Computed values

formula	symmetry	method	remark	formation energy referenced to the C2/m phases of Au₈CuSn₂ and Ag₈CuSn₂ [meV per atom]
AgAu₇CuSn₂	Cm	HSEsol	doubtful: the cell and its end members may not have kept one structure	-10.89
Ag₅Au₃CuSn₂	Cm	SG4	doubtful: it includes the strain energy of another functional's geometry	26.24